Simulation summary

When a (11-20) slab of rhombohedral Zn₄CdSeTe₄ [R3m] (film thickness 6.4 Å) is calculated with PBEsol, the electron affinity χ is 3.73 eV.
When the (001) surface of InGaAl2O6 [C2/c] (7.8 Å film) is calculated with PBEsol, the electron affinity χ is 5.37 eV.
When a (100) slab of orthorhombic Sc₂YN₃ [Cmcm] (film thickness 5.7 Å) is calculated with r2SCAN, the electron affinity χ is 2.05 eV.
When the (001) surface of BiF2Cl [Cmcm] (10.8 Å film) is calculated with PBEsol, the electron affinity χ is 4.52 eV.
When a (001) slab of cubic thallium(I) chloride (TlCl) [Fm-3m] (film thickness 15.8 Å) is calculated with LDA, the electron affinity χ is 3.26 eV.
We ran r2SCAN+D3(BJ) on an atomically thin sheet of orthorhombic boron monoselenide (BSe) [Fmm2] (3L) and found that its electron affinity χ is 3.03 eV.
We ran HSE06 on a (11-20) slab of rhombohedral Sn₂Pb₂MgS₅ [R3m] (film thickness 8.0 Å) and found that its electron affinity χ is 2.90 eV.
When a (010) slab of monoclinic NdSBr [P2₁/c] (film thickness 10.5 Å) is calculated with PBEsol, the electron affinity χ is 3.31 eV.
When a (11-20) slab of trigonal ZnCdMg₂O₄ [P3m1] (film thickness 6.7 Å) is calculated with LDA, the electron affinity χ is 4.36 eV.
We ran HSE06 on a (001) slab of cubic calcium nitride fluoride (Ca₂NF) [Fd-3m] (film thickness 7.4 Å) and found that its electron affinity χ is 1.35 eV.
When the (001) surface of NaFeGe2O6 [C2/c] (10.5 Å film) is calculated with MS1 (remark: not the ground state), the electron affinity χ is 6.19 eV.
We ran PBEsol+D3(BJ) on a (110) slab of tetragonal Bi₂SnMg [I-42d] (film thickness 7.1 Å) and found that its electron affinity χ is 4.25 eV.